First-principles data

| Compound | Symmetry | Method | Remark | Result |
|---|---|---|---|---|
| Be₂Zn₃S₃Te₂ | R3m | SG4 | - | directional harmonic mean hole mass ⟨1/mh*⟩⁻¹ 0.311 mₑ |
| MgCd₂ZnTe₄ | Pmm2 | HSE12 | - | directional harmonic mean hole mass ⟨1/mh*⟩⁻¹ 0.287 mₑ; modulus of rigidity (Hill average) 16.50 GPa; VRH-averaged elastic modulus E 43.72 GPa; VRH Poisson's ratio 0.325; vL (polycrystal) 3.509 km s⁻¹; vt (polycrystal) 1.786 km s⁻¹ |
| Cs₂Rb₂Br₃I | Cmmm | r²SCAN+D3(BJ)-ATM | doubtful | directional harmonic mean hole mass ⟨1/mh*⟩⁻¹ 2.112 mₑ |
| RbLi₂Sb | Amm2 | WC | doubtful | directional harmonic mean hole mass ⟨1/mh*⟩⁻¹ 0.431 mₑ |
| TiIrZnAl | F-43m | MS0 | doubtful: the gap is so narrow that the bands may be inverted | directional harmonic mean hole mass ⟨1/mh*⟩⁻¹ 0.574 mₑ |
| SrBaO₄ | C2/m | r2SCAN | - | directional harmonic mean hole mass ⟨1/mh*⟩⁻¹ 2.981 mₑ |
| K₂AcLaTe₄ | P2/m | SOGGA | - | directional harmonic mean hole mass ⟨1/mh*⟩⁻¹ 0.438 mₑ |
| Ca₄SbTe₂Cl | I4/mmm | LDA | - | directional harmonic mean hole mass ⟨1/mh*⟩⁻¹ 0.448 mₑ |
| BaSb₂As₂O₁₁ | R-3m | PBEsol | - | directional harmonic mean hole mass ⟨1/mh*⟩⁻¹ 2.138 mₑ; modulus of rigidity (Hill average) 44.08 GPa; VRH-averaged elastic modulus E 111.7 GPa; stiffness matrix element C11 179.5 GPa; stiffness matrix element C12 73.74 GPa; stiffness matrix element C13 38.31 GPa |
| Cs₂H₂S | I4/mmm | r2SCAN | doubtful | directional harmonic mean hole mass ⟨1/mh*⟩⁻¹ 2.315 mₑ |
| La2YScO8 | Cm | r2SCAN | - | directional harmonic mean hole mass ⟨1/mh*⟩⁻¹ 1.914 mₑ; largest normal-mode wavenumber at the simulation cell's Brillouin-zone center 879.6 cm⁻¹; energy relative to the composition-weighted average of LaYO₄ and LaScO₄ in their Cm forms 3.002 meV atom⁻¹ |
| RbCu3O2 | P-3m1 | r2SCAN | - | directional harmonic mean hole mass ⟨1/mh*⟩⁻¹ 0.837 mₑ |
| K₄Pd₂SO₅ | Cm | PBEsol | doubtful | directional harmonic mean hole mass ⟨1/mh*⟩⁻¹ 1.764 mₑ |
| Rb2PdS2 | Immm | r²SCAN+D3(BJ) | doubtful | directional harmonic mean hole mass ⟨1/mh*⟩⁻¹ 1.557 mₑ |
| FrMnBr2Cl | Cmcm | r2SCAN | not the ground state; doubtful | directional harmonic mean hole mass ⟨1/mh*⟩⁻¹ 1.232 mₑ |
| LiHfIrGe | F-43m | r2SCAN | - | directional harmonic mean hole mass ⟨1/mh*⟩⁻¹ 0.615 mₑ |
| Sr₄ZnS₅ | I4/mmm | PBEsol | - | directional harmonic mean hole mass ⟨1/mh*⟩⁻¹ 0.775 mₑ; modulus of rigidity (Hill average) 32.60 GPa; VRH-averaged elastic modulus E 81.49 GPa; stiffness matrix element C11 93.44 GPa; stiffness matrix element C12 41.54 GPa |
| LiLuC₂O₆ | R-3 | r2SCAN | - | directional harmonic mean hole mass ⟨1/mh*⟩⁻¹ 2.236 mₑ |
| CoZn₃Te₄ | P-42m | HISS | - | directional harmonic mean hole mass ⟨1/mh*⟩⁻¹ 0.338 mₑ; largest local spin magnetic moment μ_spin 2.658 μB |
| Na₄Ba₃SrAs₄ | P-43m | HSE06 | - | directional harmonic mean hole mass ⟨1/mh*⟩⁻¹ 1.095 mₑ; modulus of rigidity (Hill average) 12.57 GPa; VRH-averaged elastic modulus E 32.88 GPa; largest normal-mode wavenumber at the simulation cell's Brillouin-zone center 170.7 cm⁻¹; energy relative to the composition-weighted average of NaSrAs and NaBaAs in their F-43m forms 4.271 meV atom⁻¹; VRH Poisson's ratio 0.308 |
| Pb₂Sn₂SeTe₃ | R3m | HLE16 | doubtful | directional harmonic mean hole mass ⟨1/mh*⟩⁻¹ 0.161 mₑ |
| BeHgCdS₃ | Imm2 | rSCAN | - | directional harmonic mean hole mass ⟨1/mh*⟩⁻¹ 0.363 mₑ |
| Rb₂TeO₄ | I4/mmm | LDA | - | directional harmonic mean hole mass ⟨1/mh*⟩⁻¹ 2.265 mₑ |
| BaCa₃Te₄ | P4/mmm | LDA | - | directional harmonic mean hole mass ⟨1/mh*⟩⁻¹ 0.300 mₑ; modulus of rigidity (Hill average) 23.75 GPa; VRH-averaged elastic modulus E 59.72 GPa; stiffness matrix element C11 70.16 GPa; stiffness matrix element C12 39.42 GPa |
| Fr₂YInI₆ | Fm-3m | r2SCAN | - | directional harmonic mean hole mass ⟨1/mh*⟩⁻¹ 0.490 mₑ |
| BiIn₃Se₆ | Pm | r²SCAN+D3(BJ)+SOC | doubtful | directional harmonic mean hole mass ⟨1/mh*⟩⁻¹ 0.564 mₑ |
| Ba2SbAsO6 | Fm-3m | r²SCAN+rVV10 | - | directional harmonic mean hole mass ⟨1/mh*⟩⁻¹ 0.573 mₑ |
| NaLi₂AgI₄ | I-42m | AK13 | doubtful | directional harmonic mean hole mass ⟨1/mh*⟩⁻¹ 2.138 mₑ |
| K2YBiS4 | P2/m | mTASK | doubtful | directional harmonic mean hole mass ⟨1/mh*⟩⁻¹ 0.759 mₑ |
| Sr₂PdTeO₆ | C2/m | TASK | - | directional harmonic mean hole mass ⟨1/mh*⟩⁻¹ 2.913 mₑ |
| half-Heusler TaIrGe | - | PBEsol | - | directional harmonic mean hole mass ⟨1/mh*⟩⁻¹ 0.650 mₑ; modulus of rigidity (Hill average) 81.52 GPa; VRH-averaged elastic modulus E 217.2 GPa; stiffness matrix element C11 294.7 GPa; stiffness matrix element C12 176.6 GPa |
| Zn₇Se₅Te₂ | R3m | r2SCAN | - | directional harmonic mean hole mass ⟨1/mh*⟩⁻¹ 0.289 mₑ |